rev-vdW-DF2//r2SCAN+rVV10 predicts that the etch step (*CH2)2(*O)SiF + H2O(g) → (*CH2)2SiF(OH) + *OH (H2O breaking the Si-O back bond; CH2 in place of two of the site's O neighbours) on α-cristobalite SiO2(101) surface with 4.9 single silanols/nm² (cell area 1.63 nm²) (remark: not checked against measurements) has an adsorption energy before reaction (negative if bound) of -0.66 eV, a reaction energy (from the separated reactants to the product) of 0.32 eV and a reaction energy (from the separated reactants to the product, at the best site found) of 0.24 eV.